Computed values

compound & space group & method & laser power converter efficiency at a wavelength of 638 nm [%] & fill factor (FF) under a 638 nm laser [%] & zero-bias spectral responsivity (SR) at a laser wavelength of 638 nm [mA/W] & open-circuit voltage (VOC) at a laser wavelength of 638 nm [V] \\
\hline
Bi2CdO5 & Pbca & a photovoltaic cell's simulation (drift-diffusion, with HSE06's gap and AMSET on r2SCAN's bands) & 21.6 & 69 & 339 & 0.93 \\